{"compound": "clean (111) surface of germanium in its 2×2 adatom reconstruction", "system": "neutral Se atom on Ge's site, slab model with a 1.66 nm² lateral cell", "method": "rev-vdW-DF2//r²SCAN+rVV10", "remark": "r2SCAN+rVV10 missed its lab check", "layer-6-to-top-layer threefold-site segregation energy, negative if favourable [eV]": -1.74, "segregation energy from the sixth atomic layer to the third atomic layer, negative if favourable [eV]": -0.92}